At the rev-vdW-DF2 level, conversion of the ring species cyclo[CCHCH₂CHCHCH]* to cyclo[CCHCHCHCHCH]* with release of H* onto Co(0001) (remark: this method missed its lab check) shows a forward barrier Ea,fwd, referenced to the adsorbed reactant of 0.62 eV. According to optB88-vdW//rev-vdW-DF2, the reaction CH3O* → HCHO* + H* on Si-terminated C49-TiSi2(021) (axes a < c < b) (remark: not checked against measurements; the surface itself rearranges) has a reaction energy with each species adsorbed separately of 0.39 eV. At the r²SCAN-D4//ωB97X-D3(BJ) level, the gas-phase dissociative electron attachment e⁻ + InMe2(dmae) → InMe(dmae) + CH3⁻ (dmae: 2-dimethylaminoethoxo) (remark: not checked against measurements) shows a thermochemical reaction threshold ΔE(0 K) of 2.59 eV. At the r²SCAN level, an isolated 4.01 nm thick (111) slab of Al₃Sc (space group Pm3̄m, No. 221) (17-layer slab) (remark: not checked against measurements) shows an energy per atom relative to the bulk crystal at 0 K of 0.071 eV/atom and an excess energy per unit nominal surface area at 0 K of 1.34 J/m². According to RPBE//r²SCAN+rVV10, the reaction N2H4(g) + H* → N2H3* + H2(g) (exchange with a surface group; the molecule's H atom bonds to the surface group's H atom, and the rest of the molecule stays on the surface) at a surface Ga atom on otherwise clean GaN(101̄0) surface (surface cell area 1.32 nm²) (remark: not checked against measurements) has a binding energy before reaction (negative if bound) of -1.23 eV, an energy of the separated products relative to the separated reactants of -0.59 eV, an E_rxn with the gaseous product still adsorbed, relative to the separated reactants of -0.55 eV and a product desorption energy of -0.05 eV. At the HSE level, O-vacancy defect near the interface of an amorphous SiO₂ film on amorphous InGaZnO₄ (site in the amorphous InGaZnO₄ film, 0.8 Å off interface 1, bonds to 1 gallium, 1 indium and 1 silicon) (remark: one site in one model; shallow levels aren't counted; a lower structure may be missing) shows a lowest-formation-energy charge state across the whole amorphous InGaZnO₄ band gap of 2 e. According to optB88-vdW//rev-vdW-DF2, adsorbed NO on the Si-terminated (112) surface of tetragonal MoSi₂ (1.24 nm² surface supercell) (remark: not checked against measurements; the surface itself rearranges) has an average adsorption energy per adsorbate at a coverage of 3.2 nm⁻² (negative if bound) of -2.73 eV, an average adsorption energy per adsorbate at a coverage of 4.8 nm⁻² (negative if bound) of -2.77 eV and an average adsorption energy per adsorbate at a coverage of 9.7 nm⁻² (negative if bound) of -2.60 eV. According to rev-vdW-DF2, single-layer SnSe₂ stacked on polar single-layer Ga₂Se₃ with the α-In₂Se₃ structure (1×1 top layer, 1×1 polar bottom layer strained to fit, its intrinsic dipole pointing to SnSe₂ above its fourfold side) (remark: not checked against measurements; rough, as the gap is nearly or fully closed) has a VBM relative to the vacuum level above of -5.470 eV and a conduction band edge Ec relative to the vacuum level on the upper side of -5.460 eV. At the r²SCAN+rVV10 level, rock salt-type ZnO:Cd (33.3% of cations) (relaxed lattice parameters and positions (zero stress), one Zn₃₂Cd₁₆O₄₈ SQS, no configurational averaging) shows a mean net Bader charge of Zn of 1.32 e, a mean net Bader charge of Cd of 1.26 e and a mean net Bader charge of O of -1.30 e. According to rev-vdW-DF2, atomic Cl on the Al/Rh-terminated RhAl(110) surface (1.3 Cl atoms/nm², most stable site) (remark: this method missed its lab check on pure metals) has an adsorption energy (Cl taken from gaseous HCl minus ½ H2, negative if exothermic) of -1.22 eV. At the r²SCAN+rVV10 level, the reaction Cl(g) → Cl(surface) on initially bare Ir(111), after adsorbing 3.9 Cl per nm² (0.76 nm² cell) (remark: this method missed its lab check) shows a coverage-averaged reaction energy, 0 → this coverage of -3.30 eV. According to HSE06 + Boltzmann transport with a constant mean free path, LaNiIn (space group P6̄2m, No. 189) (DFT-r2SCAN optimised crystal structure) (remark: the same calculation in r2SCAN missed its lab check; so anisotropic that a polycrystal's value can lie far from the mean) has an apparent carrier concentration from the magnitude of the mean Hall coefficient at 295 K of 1.52 ×10²² cm⁻³ and a Hall mobility per nm of mean free path at 295 K of 2.45 cm²/Vs. According to r²SCAN+rVV10//rev-vdW-DF2, the reaction Ru(acac)2(CO)2(g) + 9 O2(g) → Ru(s) + 12 CO2(g) + 7 H2(g) (acac: acetylacetonate) (remark: this method missed its lab check, putting depositions too far uphill) has a reaction energy from total electronic energies of -33.02 eV, a reaction free energy at 200 °C with each gas at 1 bar of -39.23 eV, a reaction free energy at 300 °C with each gas at 1 bar of -40.29 eV and a reaction free energy at 400 °C with each gas at 1 bar of -41.36 eV. At the HSE level, isolated K adatom on an unsupported GaS monolayer (remark: such sites, shapes and spins missed their lab check) shows a height of the K atom above the outermost atomic plane (q = 0) of 2.42 Å, a Bader net charge on potassium in charge state 0 of 0.90 e, a total magnetic moment (spin only) in charge state -1 of 0.0 μB, a minimum K–S distance for defect charge -1 of 2.98 Å, a height of the K atom above the outermost atomic plane (q = -1) of 2.18 Å and a Bader net charge on potassium in charge state -1 of 0.88 e. At the r²SCAN level, a Ga atom (neighbours O at 1.84, 1.84, 1.84 and 1.86 Å; nearest metal Zn at 3.08 Å; 4.78 Å from the defect) at an O vacancy holding two H (charge +1; as H2; the missing O was bonded to 2 Ga and 2 Zn; nearest metals Ga at 1.9 Å, Zn at 2.4 Å, Zn at 3.0 Å, Zn at 3.0 Å and Ga at 3.1 Å) in amorphous Ga-Zn-O with Ga:Zn = 1:1 (remark: not checked against measurements; a learned potential made the glass; this method's Ga and In couplings were 30 to 70% too small in two measured radicals; the isotropic part lacks core polarization; this form is never the stable one in HSE06) shows a ⁶⁹Ga isotropic HFC constant of 283 MHz, a ⁶⁹Ga hyperfine tensor principal component with the smallest absolute value of 276 MHz, a principal ⁶⁹Ga HFCC (middle in magnitude) of 276 MHz and a ⁶⁹Ga hyperfine coupling Azz (largest-magnitude principal value) of 296 MHz. At the ωB97M-V//ωB97X-D3(BJ) level, gaseous SiF3(py) (name: trifluoro(pyridine)silicon) (remark: not checked against measurements) shows an adiabatic electron affinity (AEA) with the anion as a loose complex of fragments of 1.21 eV. At the r²SCAN+rVV10//rev-vdW-DF2 level, SiHOH(a) → OH(a) + SiH(a) on the (110) face of CsCl-prototype RuSi terminated by both Ru and Si (remark: not checked against measurements) shows a reaction energy with each species adsorbed separately of 0.98 eV. According to ωB97X-D3(BJ), gaseous MoH(OSi(OH)(OSiH3)2)(MeCp)(CO)(NO) has an electric dipole magnitude of 4.16 D. According to ωB97M-V//ωB97X-D3(BJ), GaF₂⁺ formation via neutral loss of OH from GaF₂(OH)⁺ in the gas phase (remark: not checked against measurements) has an energy change on dissociation at 0 K of 1.56 eV. According to ωB97M-V//ωB97X-D3(BJ), dissociative electron capture by gaseous IF₄ to give IF₃ + F⁻ (remark: not checked against measurements) has a thermochemical reaction threshold ΔE(0 K) of -1.52 eV. According to ωB97M-V without VV10//ωB97X-D3(BJ), gaseous MoHCl4 (name: tetrachlorohydridomolybdenum) (remark: not checked against measurements) has a mean electronic polarisability at zero frequency of 16.2 Å3. According to r²SCAN+rVV10, a free-standing (101) film of 8 cation layers cut from polar orthorhombic (Pca21) Hf0.5Zr0.5O2 (polar axis c, Hf and Zr in alternate planes, bare) (remark: not checked against measurements; includes the effect of the field from its faces' net charge) has a surface excess energy per unit area relative to the parent crystal, averaged over both sides of 2.207 J/m² and an energy measured from that of the bulk P21/c monoclinic structure of 672.4 meV per cation. According to r²SCAN on HSE06 geometries, B(C) in 4H-SiC (4H polytype, charge 0, spin 1/2, on the quasi-cubic site of C, about C1 symmetry, nucleus: Si with 4 C at 1.88 to 1.90 Å, 4.77 Å from the atom with the most spin, mean of 2 alike) (remark: rough, as it's sensitive to the k-mesh; the isotropic part lacks core polarization) has a ²⁹Si isotropic hf coupling (Axx + Ayy + Azz)/3 of 5.17 MHz and an anisotropic part b of the silicon-29 hyperfine interaction (where A∥ = a + 2b) of -3.13 MHz. According to r²SCAN ΔSCF, an O atom (neighbours Ga at 1.81 Å (which has 5 O), In at 2.13 Å (6 O), In at 2.18 Å (6 O)) in amorphous multicomponent oxide with In, Ga and Zn cations in a mole ratio of 3:1:1 (pristine, quenched model 1) (remark: not checked against measurements; a learned potential made the glass) has an O 1s core-level binding energy shift relative to the O average in the defect-free film of -0.04 eV.